Calculated properties

Within DFT (r2SCAN), a neutral P vacancy in BeGePAs (space group I212121) (64-atom cell, from the pure elements) is found to have a ΔE_f of 2.81 eV. the rock-salt InSe (001) surface (17.4 Å thick layer) was studied in HSE12s (remark: doubtful: it includes the strain energy of another functional's geometry), where its γ_surf equals 0.21 J/m2. Within DFT (r2SCAN), the GaAl₄As₅ (100) surface (space group I4̄m2) (8.0 Å thick layer) is found to have an ionisation energy of 5.57 eV. Within DFT-PBEsol, the Ti₆Sn₂O (111) surface (space group Fm3̄m) (4.8 Å thick layer) is found to have a DOS within ~0.2 eV of E_F of 1.380 states/eV per atom. Within DFT (r2SCAN), Pd substituting for Co in Fe7Co2PtNi4 (space group P2/m) (1 in 4) is found to have a DOS within ~0.4 eV of E_F of 0.681 states/eV per atom, a spin polarization near the Fermi level of -62.04 %, a net magnetic moment of the simulation cell (spin only) of 52.95 μ_B and a largest single-site spin moment (m_max) of 3.128 μ_B. Within DFT (r2SCAN), a neutral In-site vacancy (V(In)) (site 8 of 8) in In₄P₃As (space group Pm) (supercell of 32 atoms) is found to have a calculated highest occupied to lowest unoccupied eigenvalue gap of 0.000 eV. Within SevenNet-l3i5 (machine-learned potential), the In₈Sn (001) surface (space group I4/mmm) (5.0 Å thick layer) is found to have a γ_surf of 0.27 J/m2. Ta5V2C7 (space group R-3m) was studied in rev-vdW-DF2 (remark: doubtful: it includes the strain energy of another functional's geometry), where its formation enthalpy equals -0.61 eV per atom.